Simulation summary

* V_Ge near the pseudomorphic Ge/Si(001) interface, 5.1 Å into the Ge from interface 1, at a site bonded to 4 Ge: HSE (remark: one site in one model; this method missed its lab check) trap energy E_T − E_V for the -1/-2 transition, referenced to the Si valence band 1.24 eV, distance of the (-1/-2) trap level below E_C of Si -0.12 eV
* P occupying a lattice site of Si with additional H near the interface between a film of SiO2 and its Si(001) substrate, 7.8 Å into the Si from interface 1: r²SCAN (remark: one site in one model; the passivant doesn't stay bonded at the defect; the same calculation in HSE06 missed its lab check) trap energy E_T − E_V for the +2/0 transition, referenced to the Si valence band 0.05 eV
* interstitial H near the interfaces of the HfO2/SiO2 stack on Si(110), 1.8 Å into the amorphous SiO2 from interface 1, the upper (110) face of Si against SiO2, bonded to 1 O at charge +1, bonded to 1 Hf + 1 Si at charge -1: HSE (remark: one site in one model; its depth differs with its charge; this method missed its lab check) trap energy E_T − E_V for the +1/-1 transition, referenced to the Si valence band 0.71 eV, distance of the (+1/-1) trap level below E_C of Si 0.42 eV, defect level (+1/-1) above E_V of a-SiO2 4.31 eV, E_C − E_t (+1/-1, a-SiO2) 3.17 eV, defect level (+1/-1) above E_V of a-HfO2 3.56 eV, E_C − E_t (+1/-1, a-HfO2) 2.00 eV
* N vacancy with 2 H atoms added near the interface between Si3N4 and Si(001), 0.3 Å into the amorphous Si3N4 from interface 1: HISS (remark: one site in one model; one charge is only metastable; the passivant doesn't stay bonded at the defect; the same calculation in HSE06 missed its lab check) trap energy E_T − E_V for the +3/+1 transition, referenced to the Si valence band -0.53 eV, trap energy E_T − E_V for the +2/+1 transition, referenced to the Si valence band -1.09 eV
* O_i close to the Si(001)–Si2N2O boundary, 4.4 Å into the amorphous Si2N2O from interface 1, bonded to 2 Si at charge 0, bonded to 3 Si at charge -2: HISS (remark: one site in one model; one charge is only metastable; includes a wider rearrangement of the stack; the same calculation in HSE06 missed its lab check) trap energy E_T − E_V for the 0/-1 transition, referenced to the Si valence band 2.94 eV
* interstitial Si near the interface of Si4O5N2 on Si(001), 1.6 Å into the Si from interface 1, bonded to 5 Si at charge +2, bonded to 4 Si at charge -1: HISS (remark: one site in one model; the defect moves or rebonds away from this site; its depth differs with its charge; the same calculation in HSE06 missed its lab check) trap energy E_T − E_V for the +2/+1 transition, referenced to the Si valence band 0.09 eV
* substitutional N_Si near the interface of HfO2 with an Si(001) substrate, 2.1 Å into the Si from interface 1, the upper (001) face of Si against HfO2: TASK (remark: one site in one model; includes a wider rearrangement of the stack; its depth differs with its charge; the same calculation in HSE06 missed its lab check) trap energy E_T − E_V for the +1/0 transition, referenced to the Si valence band 0.13 eV